DFT results

Calculations on Rb2AuI (Cmcm) with r2SCAN+SOC yield an orientationally averaged effective hole mass (harmonic average) of 1.216 m_e. Calculations on Zr2CrN (R-3m) with r2SCAN+rVV10 yield a calculated VBM–CBM gap of 0.00 eV. With PBEsol, we obtain for Ca2CuS3 (Immm) (remark: without LO-TO splitting) an ω_max(Γ) of 386 cm⁻¹. With PBEsol, we obtain for Cs2SrSn2Se2S2 (C2/m) (remark: doubtful) an ε_s of 14.3. Calculations on LiVOsSi (F-43m) with PBEsol yield an atomic volume of 12.4 A^3/atom. Calculations on SrSiSn3 (Fmm2) with rVV10 (remark: doubtful) yield a density of electronic states g(E) within roughly 0.2 eV on either side of the Fermi level of 0.383 states/eV per atom. With PBEsol, we obtain for BaSrCu2Cr2As4 (C222) a density of electronic states g(E) within roughly 0.4 eV on either side of the Fermi level of 0.474 states/eV per atom, a spin polarization near E_F of 73.26 %, a shear modulus (VRH average) of 28.98 GPa, an isotropic Young's modulus in the Voigt–Reuss–Hill (VRH) scheme of 75.48 GPa, a highest phonon frequency at q = 0 for the cell used in the calculation of 264.9 cm⁻¹ and a largest atomic spin magnetic moment of 2.755 μ_B. Calculations on Sr6SeTe5 (C2/m) with HSE06 yield an atomic volume of 36.4 A^3/atom.